At the DFT-HSE06 level, Cu substitutional at the Zr site of freestanding single-layer 1T-ZrS₂ (remark: a further charge may be stable; a charge is only barely stable) shows a stable charge state, max. of 2 e and a lowest stable charge state of -2 e. According to r2SCAN with HSE06 band edges, Ag at the Ga position in zinc-blende gallium monoarsenide in F4̄3m (remark: a charge may not be stable; a further charge may be stable) has a most positive stable charge of 0.00 e. According to DFT-r2SCAN, Cu3Au-type HfIr₃ (remark: not checked against measurements) has an open Fermi surface sheets as a percentage of total Fermi surface area of 39 %, a contribution of closed hole sheets to the total Fermi surface area of 46 % and a closed electron pocket share of the Fermi surface area of 14 %. According to rev-vdW-DF2, the Langmuir–Hinshelwood step NH₃* + O* → NH₂* + OH* on the Si termination of RhSi(011) (structure type MnP, lattice constants b < a < c) (remark: this method missed its lab check; a lower minimum lies just before the saddle; the top lies below the separated reactants or products) has a transition-state energy relative to the separately adsorbed reactants of -0.58 eV. At the RPBE level, regular In-O bond near the a-SiO₂/a-InGaZnO₄ interface (1.8 Å into the amorphous InGaZnO4 from interface 1, total charge 0, reaction: among the atoms of In-O + HF, a step that breaks In-O, In-O, Zn-O, Zn-F, Zn-O and O-H and forms In-O, In-F, Zn-O, Zn-O and O-H) (remark: one path at one site in one model; a more direct path may be much lower; may include a change elsewhere in the stack; not checked against measurements) shows an ETS − E(site⁰) − E(HF, gas) of 1.63 eV. According to scalar-relativistic MP2, the isolated neutral V–V diatomic system (lowest-lying state found, central collision (b = 0), energy in the centre-of-mass frame) (remark: not checked against measurements) has an apsis of the collision at 100 eV of 0.871 Å, an apsis of the collision at 300 eV of 0.688 Å, an apsis of the collision at 1000 eV of 0.4999 Å and an apsis of the collision at 3000 eV of 0.3345 Å. At the harmonic transition-state theory on r2SCAN+rVV10//rev-vdW-DF2 level, the reaction CH3O* → CH3* + O* on Si-terminated NiSi2(111) (remark: the same calculation in rev-vdW-DF2 missed its lab check on barriers) shows a base-10 logarithm of the forward reaction rate constant in s⁻¹ at 200 °C of -12.3, a base-10 logarithm of the forward reaction rate constant in s⁻¹ at 300 °C of -7.8, a base-10 logarithm of the forward reaction rate constant in s⁻¹ at 400 °C of -4.6 and a log10 of the reverse rate constant in s⁻¹ at 300 °C, per site at unit coverages of -10.3. At the DFT-r2SCAN level, an In atom (with a share of the trapped electrons; neighbours O at 2.11, 2.20, 2.27 and 2.41 Å; nearest metal In at 2.93 Å; 3.32 Å from the defect) at interstitial H (charge -1; as a hydroxyl; nearest metals Ga at 2.5 Å, In at 2.6 Å, Ga at 2.8 Å, In at 3.2 Å and In at 3.3 Å) in a-In-Ga-O (cation ratio In:Ga = 1:1) (remark: such values missed their lab check, which had only other elements; a learned potential made the glass; metals trap two of the electrons, and in HSE06 such forms are almost never as stable as charge +1) shows a ¹¹⁵In quadrupolar coupling constant C_Q of 302 MHz and a ηQ of 0.13. According to transition-state theory on rev-vdW-DF2//r2SCAN+rVV10, the reaction [C5H7O2]* + Mo(cht)(CO)3 → [C5H7O2]Mo(cht)(CO)2* + CO (Mo(cht)(CO)3 = tricarbonyl(cycloheptatriene)molybdenum) at a full inhibitor layer of acetylacetone (enol) (bound by Hacac + OH* → C5H7O2* + H2O; 3.6 per nm²) on amorphous Al₂O₃ surface bearing 7.2 OH groups per nm² (surface cell area 1.11 nm², p = 10 Pa) (remark: not checked against measurements; an unconfirmed saddle; one patch of a glass that a learned potential made; the separated products may be too high; the slab has a lower form; with estimated vibrations) has a log₁₀ of the net reaction rate per surface site (s⁻¹) at 150 °C, side reactions ignored of -17.0, a log₁₀ of the net reaction rate per surface site (s⁻¹) at 250 °C, side reactions ignored of -13.8 and a log₁₀ of the net reaction rate per surface site (s⁻¹) at 350 °C, side reactions ignored of -11.8. At the DFT-r2SCAN level, an O atom (bonded to 3 Ga; 3.14 Å from the defect) at an O vacancy holding one H (charge +1; as H on metal; the missing O was bonded to 1 In and 2 Ga; nearest metals Ga at 1.9 Å, In at 2.5 Å, Ga at 2.9 Å, Ga at 2.9 Å and Ga at 3.3 Å) in amorphous multicomponent oxide with In, Ga and Zn cations in a mole ratio of 1:4:1 (remark: not checked against measurements; a learned potential made the glass; without the cell's charged background, about 0.2 eV higher per unit of positive charge; with the core hole its sign may differ) shows an O 1s binding energy shift in the initial-state approximation, relative to the O mean in the pristine film of -0.48 eV and an initial-state oxygen 1s core-electron binding energy minus that of the same atom without the defect of 0.28 eV. At the ωB97M-V//ωB97X-D3(BJ) level, the splitting of a free BOF₂ molecule into neutral BOF and F fragments (remark: not checked against measurements) shows a bond cleavage energy at 0 K of 3.15 eV. At the HISS level, a Si dangling bond (backed by two Si and one O) with added H near the interface of HfO2/nitrided SiO2 on Si(001) (interface 4 (lower Si(001) face in contact with SiO₂), 0.4 Å into the Si) (remark: one site in one model; a lower structure may be missing; the same calculation in HSE06 missed its lab check) shows a ΔE_rxn for passivation (ref. molecular H₂, EF at Si midgap, neg. = exothermic) of -1.45 eV. At the scalar-relativistic ωB97M-V level, a free pair of neutral helium and tin atoms (pair energy minus the sum of the isolated-atom energies, lowest state found) (remark: not checked against measurements) shows an E_int at R = 0.1 Å of 6729.4 eV, an E_int at R = 0.125 Å of 4645.2 eV, an E_int at R = 0.15 Å of 3383.4 eV, an E_int at R = 0.2 Å of 2013.9 eV, an E_int at R = 0.25 Å of 1306.0 eV and an E_int at R = 0.3 Å of 877.4 eV. According to HSE06 + Boltzmann transport with a constant relaxation time, CaHgSn in P63mc (r2SCAN structure) (remark: the same calculation in r2SCAN missed its lab check on Hall coefficients for a constant mean free path; a component's sign depends on the scattering that is assumed; so anisotropic that a polycrystal's value can lie far from the mean) has an initial slope dρ_H/dB of the ordinary Hall resistivity for B ∥ a at 295 K (negative if electron-like) of 35.1 ×10⁻¹⁰ m³/C, an ordinary Hall resistivity per unit field ρH/B at 295 K for weak B along c (negative for electron-like conduction) of -27.2 ×10⁻¹⁰ m³/C and a direction-averaged initial slope dρ_H/dB of the ordinary Hall resistivity at 295 K (negative if electron-like) of 14.3 ×10⁻¹⁰ m³/C. At the DFT-r2SCAN level, polar orthorhombic (space group No. 29) Hf₀.₅Zr₀.₅O₂ co-substituted with Y (3.12% of cation sites) and Ga (3.12% of cation sites) plus compensating O-site vacancies (1.56% of O sites) (cell relaxed to zero stress, single Hf₁₅Zr₁₅YGaO₆₃ SQS, all units switched together through Pbcm, oxygen penetrating the cation planes) (remark: not checked against measurements) shows a polarization switching barrier of 148.0 meV per formula unit, a ΔE between final and initial polarization states, E_final − E_initial, with dopants kept on their original sites of 5.2 meV per formula unit and a Psp (half the switching charge along c) of 69.2 μC/cm2. At the LAK on r2SCAN geometries level, an In atom (bonded to 5 O; 3.00 Å from the defect) at interstitial H (charge -1; as a hydroxyl; nearest metals Ga at 2.4 Å, Zn at 2.6 Å, In at 3.0 Å, Ga at 3.1 Å and Zn at 3.3 Å) in amorphous multicomponent oxide with In, Ga and Zn cations in a mole ratio of 1:3:2 (remark: such values missed their lab check, which had only other elements; a learned potential made the glass; metals trap two of the electrons, and in HSE06 such forms are almost never as stable as charge +1; includes a lasting rearrangement of the glass) shows a ¹¹⁵In quadrupolar coupling constant C_Q of -343 MHz.